compound; symmetry; system; method; remark; result; expt.
KLu2RbS4; C2/m; -; PET-OMat-S (machine-learned potential); -; bulk modulus 45 GPa; -
Ca2MnO6Zn; P4/mmm; -; PET-OMat-S (machine-learned potential); without LO-TO splitting; highest zone-center phonon frequency 692 cm⁻¹; -
O6PbRu2Sr; Imm2; -; SevenNet-0 (machine-learned potential); -; volume 12.6 Å³ per atom; -
GaInNi4Zn2; Pmmm; -; r2SCAN; -; calculated band gap 0.00 eV; -
β-N4Si3; -; +2% biaxial strain in the (0001) plane; GFN1-xTB (tight binding); -; mean electron effective mass 1.23 electron masses; N4Si3 (amorphous): electron mass = 0.5 m_e (film, approximate value)
MoS4Sn; P-6m2; -; LDA (VWN); doubtful: the gap is so narrow that the bands may be crossed or inverted; calculated smallest direct gap 1.128 eV; -
I2Sn; -; freestanding sheet, on the lattice of GeI2; PBEsol; -; calculated band gap 2.21 eV; -
HfO6PbSr2; P4/mmm; -; PBEsol; -; "elastic constant C33 297.8 GPa; elastic constant C44 61.80 GPa; Poisson's ratio (Hill average) 0.272; longitudinal speed of sound in a polycrystal 5.822 km/s; transverse speed of sound in a polycrystal 3.260 km/s; elastic Debye temperature 444.2 K"; -